DFT results

Ca2Mg5Si8O22F2 (C2/m), electrons by HSE06 + SOC -> thermopower at 600 K for a doping level of 1e+18 cm⁻³ -486 uV/K, thermopower at 600 K for a doping level of 1e+19 cm⁻³ -291 uV/K, thermopower at 600 K for a doping level of 1e+20 cm⁻³ -118 uV/K
O7P2Zr (Pa-3), holes by r²SCAN + SOC (remark: The holes are so heavy that they may hop rather than move in bands, which the calculation assumes) -> thermopower at 600 K for a doping level of 1e+18 cm⁻³ 820 uV/K, thermopower at 600 K for a doping level of 1e+19 cm⁻³ 621 uV/K, thermopower at 600 K for a doping level of 1e+20 cm⁻³ 423 uV/K, thermopower at 600 K for a doping level of 1e+21 cm⁻³ 223 uV/K
AsCaCu (P63/mmc), holes by r²SCAN + SOC (remark: The undoped crystal's own electrons and holes change the coefficient by 10 μV/K or more up to 10¹⁹ per cm³ at 300 K, up to 10¹⁹ at 600 K and up to 10²⁰ at 900 K, and the second set's often at heavier doping and lower temperature too. Those values hang on the gap, and on giving electrons and holes the same relaxation time. r2SCAN usually makes a gap too narrow. HSE06 gives these bands a gap of 0.48 eV) -> thermopower at 600 K for a doping level of 1e+18 cm⁻³ 60 uV/K, thermopower at 600 K for a doping level of 1e+19 cm⁻³ 87 uV/K, thermopower at 600 K for a doping level of 1e+20 cm⁻³ 104 uV/K
cubic O3PbTi (Pm-3m), holes by HSE06 + SOC -> thermopower at 600 K for a doping level of 1e+18 cm⁻³ 588 uV/K, thermopower at 600 K for a doping level of 1e+19 cm⁻³ 391 uV/K, thermopower at 600 K for a doping level of 1e+20 cm⁻³ 202 uV/K, thermopower at 600 K for a doping level of 1e+21 cm⁻³ 67 uV/K
SrAg2O4 (I41/a), electrons by HSE06 + SOC -> thermopower at 600 K for a doping level of 1e+18 cm⁻³ -704 uV/K, thermopower at 600 K for a doping level of 1e+19 cm⁻³ -506 uV/K, thermopower at 600 K for a doping level of 1e+20 cm⁻³ -309 uV/K, thermopower at 600 K for a doping level of 1e+21 cm⁻³ -125 uV/K
BTe (R-3m), holes by r²SCAN + SOC -> thermopower at 600 K for a doping level of 1e+18 cm⁻³ 538 uV/K, thermopower at 600 K for a doping level of 1e+19 cm⁻³ 343 uV/K, thermopower at 600 K for a doping level of 1e+20 cm⁻³ 174 uV/K, thermopower at 600 K for a doping level of 1e+21 cm⁻³ 45 uV/K
SeZn (R3m), electrons by r²SCAN + SOC -> thermopower at 600 K for a doping level of 1e+18 cm⁻³ -324 uV/K, thermopower at 600 K for a doping level of 1e+19 cm⁻³ -146 uV/K, thermopower at 600 K for a doping level of 1e+20 cm⁻³ -46 uV/K
BaO7Sr2Ti2 (I4/mmm), electrons by HSE06 + SOC -> thermopower at 600 K for a doping level of 1e+18 cm⁻³ -607 uV/K, thermopower at 600 K for a doping level of 1e+19 cm⁻³ -409 uV/K, thermopower at 600 K for a doping level of 1e+20 cm⁻³ -215 uV/K, thermopower at 600 K for a doping level of 1e+21 cm⁻³ -51 uV/K
InAl2P3 (Cc), electrons by HSE06 + SOC -> thermopower at 600 K for a doping level of 1e+18 cm⁻³ -552 uV/K, thermopower at 600 K for a doping level of 1e+19 cm⁻³ -357 uV/K, thermopower at 600 K for a doping level of 1e+20 cm⁻³ -179 uV/K, thermopower at 600 K for a doping level of 1e+21 cm⁻³ -56 uV/K
Al2CS (I-42d), holes by r²SCAN + SOC -> thermopower at 600 K for a doping level of 1e+18 cm⁻³ 741 uV/K, thermopower at 600 K for a doping level of 1e+19 cm⁻³ 543 uV/K, thermopower at 600 K for a doping level of 1e+20 cm⁻³ 347 uV/K, thermopower at 600 K for a doping level of 1e+21 cm⁻³ 171 uV/K
NaBaBO3 (C2/m), holes by r²SCAN + SOC (remark: The holes are so heavy that they may hop rather than move in bands, which the calculation assumes) -> thermopower at 600 K for a doping level of 1e+18 cm⁻³ 804 uV/K, thermopower at 600 K for a doping level of 1e+19 cm⁻³ 606 uV/K, thermopower at 600 K for a doping level of 1e+20 cm⁻³ 408 uV/K, thermopower at 600 K for a doping level of 1e+21 cm⁻³ 215 uV/K
S4SeZn5 (I-4m2), holes by r²SCAN + SOC -> thermopower at 600 K for a doping level of 1e+18 cm⁻³ 651 uV/K, thermopower at 600 K for a doping level of 1e+19 cm⁻³ 454 uV/K, thermopower at 600 K for a doping level of 1e+20 cm⁻³ 267 uV/K, thermopower at 600 K for a doping level of 1e+21 cm⁻³ 116 uV/K
Ba2O8Sn3 (C2/m), holes by r²SCAN + SOC -> thermopower at 600 K for a doping level of 1e+18 cm⁻³ 731 uV/K, thermopower at 600 K for a doping level of 1e+19 cm⁻³ 533 uV/K, thermopower at 600 K for a doping level of 1e+20 cm⁻³ 335 uV/K, thermopower at 600 K for a doping level of 1e+21 cm⁻³ 145 uV/K
beta-H3KSi, electrons by r²SCAN + SOC -> thermopower at 600 K for a doping level of 1e+18 cm⁻³ -625 uV/K, thermopower at 600 K for a doping level of 1e+19 cm⁻³ -430 uV/K, thermopower at 600 K for a doping level of 1e+20 cm⁻³ -257 uV/K, thermopower at 600 K for a doping level of 1e+21 cm⁻³ -138 uV/K
CdNa2S4Sn (I-4), electrons by HSE06 + SOC -> thermopower at 600 K for a doping level of 1e+18 cm⁻³ -437 uV/K, thermopower at 600 K for a doping level of 1e+19 cm⁻³ -244 uV/K, thermopower at 600 K for a doping level of 1e+20 cm⁻³ -89 uV/K
B20 GeRh, electrons by r²SCAN + SOC (remark: The undoped crystal's own electrons and holes change the coefficient by 10 μV/K or more up to 10²¹ per cm³ at 300 K, up to 10²¹ at 600 K and up to 10²¹ at 900 K, and the second set's often at heavier doping and lower temperature too. Those values, of which some even have their sign reversed, hang on the overlap, and on giving electrons and holes the same relaxation time. HSE06 gives these bands no gap) -> thermopower at 600 K for a doping level of 1e+18 cm⁻³ 29 uV/K, thermopower at 600 K for a doping level of 1e+19 cm⁻³ 29 uV/K, thermopower at 600 K for a doping level of 1e+20 cm⁻³ 25 uV/K, thermopower at 600 K for a doping level of 1e+21 cm⁻³ -21 uV/K